crystal  space group  theory  result
tetragonal Zr2TiPtN  P4/mmm, no. 123  r²SCAN  magnetisation 0.11 T; spin polarisation at Fermi level -2 %
monoclinic Ni3PtO2(BO3)2  C2/m, no. 12  r²SCAN+U  electron mass (along b) 5.0 m_e
Cu6NbVTe8  P-42m  r²SCAN+rVV10  bulk modulus 38 GPa
K3PaGe2O8  P-3m1  HSE  calculated band gap 4.21 eV